DFT results

According to HSE06, V3MoC4 (I4/mmm, no. 139) (remark: doubtful: it includes the strain energy of another functional's geometry) has an E_form of -0.37 eV atom⁻¹.
At the LDA level, NaLi2IrH6 (P-3m1, no. 164) shows an isotropic shear modulus μ (Hill approximation) of 15.58 GPa, a VRH Young's modulus of 39.40 GPa, an elastic tensor component C11 of 68.03 GPa, an elastic tensor component C12 of 11.85 GPa and an elastic tensor component C13 of 0.77 GPa.